Computed values

DFT-HSE06 gives the (010) monoclinic UCaBa2O6 surface in P2_1/c (12.2-Å-thick slab) a γ_surf of 1.04 J/m^2.
PET-OMat-S (machine-learned potential) gives the (110) tetragonal Pd2RhV2 surface in I4/mmm (7.6-Å-thick slab) a γ_surf of 2.15 J/m^2.
PET-MAD-S 1.6 (machine-learned potential) predicts that the (100) surface of ZrTiZnGa in I-4m2 (4.1 Å film) has a γ_surf of 1.70 J/m^2.
DFT-PBEsol predicts that the (311) fluorite-type Sn2Pt surface (9.7-Å-thick slab) has a γ_surf of 0.87 J/m^2.
HSE03 gives the (001) surface of TaNbGe in Pnma (16.9 Å film) (remark: doubtful: it includes the strain energy of another functional's geometry) a γ_surf of 2.40 J/m^2.
DFT-PBEsol gives the (110) cubic OsSr2H6 surface in Fm-3m (5.3-Å-thick slab) a γ_surf of 0.71 J/m^2.
MACE-MPA-0 (machine-learned potential) predicts that the (100) tetragonal Ga3MgCa surface in I-4m2 (6.3-Å-thick slab) (remark: doubtful: the cells may differ in a second way, such as a distortion that only some of them made, so their differences needn't come from the stated change) has a γ_surf of 0.77 J/m^2.
DFT (LDA) predicts that the (100) surface of Mn3Fe4 in C2/m (8.0 Å film) (remark: doubtful: it includes the strain energy of another functional's geometry) has a γ_surf of 3.95 J/m^2.
HISS predicts that the (010) monoclinic Y6PSe3S2 surface in C2/m (17.7-Å-thick slab) (remark: doubtful: it includes the strain energy of another functional's geometry) has a γ_surf of 1.02 J/m^2.
r2SCAN+rVV10 gives the (010) orthorhombic NiZrGe surface in Pnma (5.8-Å-thick slab) a γ_surf of 2.48 J/m^2.
DFT (LDA) gives the (110) tetragonal Ti2ZrC3 surface in I4/mmm (8.9-Å-thick slab) (remark: doubtful: it includes the strain energy of another functional's geometry) a γ_surf of 1.94 J/m^2.
r2SCAN+SOC predicts that the (110) cubic SnAu2Mg surface in Fm-3m (7.1-Å-thick slab) (remark: doubtful: it includes the strain energy of another functional's geometry) has a γ_surf of 0.55 J/m^2.
vdW-DF-cx predicts that the (11-20) surface of Fe3Ga2 in R-3m (6.1 Å film) (remark: doubtful: it includes the strain energy of another functional's geometry) has a γ_surf of 2.21 J/m^2.
DFT-PBEsol predicts that the (110) monoclinic V6C5 surface in C2/m (4.2-Å-thick slab) has a γ_surf of 3.33 J/m^2.
DFT-PBEsol gives the (001) tetragonal Bi4Sc5Se surface in I4/mmm (14.6-Å-thick slab) a γ_surf of 0.59 J/m^2.
DFT-r2SCAN predicts that the (110) surface of Zr6C5 in C2/m (9.5 Å film) has a γ_surf of 2.52 J/m^2.
MACE-MPA-0+D3(BJ) (machine-learned potential) gives the (010) surface of Na5InO4 in Pmmn (7.6 Å film) a γ_surf of 0.91 J/m^2.
DFT-HSE06 predicts that the (10-11) rhombohedral Rh4Ir surface in R-3m (6.9-Å-thick slab) (remark: doubtful: it includes the strain energy of another functional's geometry) has a γ_surf of 2.67 J/m^2.
DFT-PBEsol gives the (10-10) surface of SrPd2Al in R-3m (10.0 Å film) a γ_surf of 1.30 J/m^2.
DFT-HSE06 predicts that the (101) tetragonal AgPdZr4 surface in P4/mmm (12.6-Å-thick slab) (remark: doubtful: it includes the strain energy of another functional's geometry) has a γ_surf of 1.99 J/m^2.
DFT-PBEsol predicts that the (010) surface of TaNbCo2 in P21/m (7.8 Å film) has a γ_surf of 2.83 J/m^2.
DFT-PBEsol gives the (11-20) trigonal CoRh surface in P-3m1 (7.8-Å-thick slab) a γ_surf of 2.64 J/m^2.
DFT-PBEsol predicts that the (010) surface of TlInF3 in C2/m (6.5 Å film) has a γ_surf of 0.28 J/m^2.
r2SCAN+rVV10+SOC gives the (001) monoclinic TiBaO3 surface in P2_1/m (6.3-Å-thick slab) (remark: doubtful: it includes the strain energy of another functional's geometry) a γ_surf of 0.46 J/m^2.
SevenNet-0 (machine-learned potential) predicts that the (110) tetragonal Cu4Zr3Sc surface in P4/mmm (6.8-Å-thick slab) has a γ_surf of 1.31 J/m^2.
DFT (LDA) predicts that the (100) tetragonal PdSrSb surface in I4_1md (9.0-Å-thick slab) (remark: doubtful: it includes the strain energy of another functional's geometry) has a γ_surf of 0.97 J/m^2.
DFT-r2SCAN predicts that the (001) tetragonal In6Pt4Ba surface in I-42m (5.0-Å-thick slab) has a γ_surf of 0.99 J/m^2.
DFT-r2SCAN predicts that the (100) monoclinic HgK2SeTe surface in P2_1/m (15.9-Å-thick slab) has a γ_surf of 0.12 J/m^2.
DFT-r2SCAN gives the (11-20) surface of MnCu3Al6 in P3m1 (8.2 Å film) a γ_surf of 1.29 J/m^2.
DFT-r2SCAN gives the (11-20) surface of SrCuGe in P-6m2 (10.4 Å film) a γ_surf of 0.99 J/m^2.
HISS gives the (10-10) hexagonal PtTi6Te2 surface in P-62m (12.5-Å-thick slab) (remark: doubtful: it includes the strain energy of another functional's geometry) a γ_surf of 1.52 J/m^2.
DFT-HSE06 predicts that the (100) orthorhombic HgSe surface in Pmmn (6.5-Å-thick slab) (remark: doubtful: it includes the strain energy of another functional's geometry) has a γ_surf of 0.17 J/m^2.